Simulation summary

crystal, space group, functional, remark, formation energy [eV per atom]
CsRbSn2I6, P4/mmm, r2SCAN, doubtful: it includes the strain energy of another functional's geometry, -1.15
CSi4, Cm, SevenNet-0 (machine-learned potential), -, 0.18